Computed values

Q: What does r2SCAN+rVV10 give for amorphous B2O3-doped SiO2 (17.6 mol% B2O3) (remark: a learned potential made the glass)?
A: The density is 2.128 g/cm³, the Young's modulus is 52.8 GPa, the mean coordination of the cations is 3.69, the mean bond length is 1.558 Å and the formation energy is -2.85 eV/atom.

Task: estimate the r2SCAN+rVV10 result for amorphous Ga2O3-SiO2-WO3-In2O3 (28 mol% Ga2O3, 26.7 mol% WO3 and 5.3 mol% In2O3, balance SiO2) (remark: a learned potential made the glass).
Answer: density 4.513 g/cm³, Young's modulus 62.5 GPa, mean coordination of the cations 4.46, mean bond length 1.825 Å and formation energy -2.30 eV/atom

Q: What does r2SCAN+rVV10 give for amorphous Te42Ge29Si21Ga8 (remark: a learned potential made the glass)?
A: The density is 4.827 g/cm³, the Young's modulus is 36.7 GPa, the mean coordination is 3.24, the mean bond length is 2.567 Å and the formation energy is 0.0414 eV/atom.

Task: estimate the r2SCAN with HSE06's shift result for amorphous HfO2-Al2O3 (31.6 mol% Al2O3, balance HfO2) (remark: a learned potential made the glass).
Answer: calculated Tauc gap 5.87 eV and refractive index at 633 nm 1.926

Q: What does HSE06 give for amorphous Si0.41La0.3Al0.29O1.24N0.31 (remark: a learned potential made the glass)?
A: The calculated gap with tail states is 4.38 eV.

Q: What does r2SCAN with HSE06's shift give for amorphous Ge40Se32S28 (remark: a learned potential made the glass)?
A: The refractive index at 1550 nm is 2.592.

Q: What does r²SCAN give for amorphous Co58Fe25Hf17 (remark: a learned potential made the glass)?
A: The density is 10.14 g/cm³, the mean coordination is 12.5, the mean bond length is 2.632 Å and the formation energy is -0.0404 eV/atom.

Q: What does r2SCAN with HSE06's shift give for amorphous SiO2-K2O-B2O3 (19.1 mol% K2O and 8.3 mol% B2O3, balance SiO2) (remark: a learned potential made the glass)?
A: The calculated Tauc gap is 6.44 eV and the refractive index at 633 nm is 1.475.

Q: What does r2SCAN with HSE06's shift give for amorphous H44C29Si17O10 (density 2.329 g/cm³) (remark: a learned potential made the glass; this method failed a lab check: refractive index)?
A: The refractive index at 633 nm is 2.014.

Task: estimate the r2SCAN with HSE06's shift result for amorphous Se89As11 (remark: a learned potential made the glass; this method failed a lab check: Tauc gap, between like materials).
Answer: calculated Tauc gap 1.43 eV

Q: What does r2SCAN with HSE06's shift give for amorphous Se55Te28Ge17 (remark: a learned potential made the glass)?
A: The refractive index at 1550 nm is 3.005.

Task: estimate the r2SCAN+rVV10 result for amorphous As50Te32Sb18 (remark: a learned potential made the glass).
Answer: density 5.490 g/cm³, Young's modulus 24.9 GPa, mean coordination 2.74, mean bond length 2.664 Å and formation energy 0.0901 eV/atom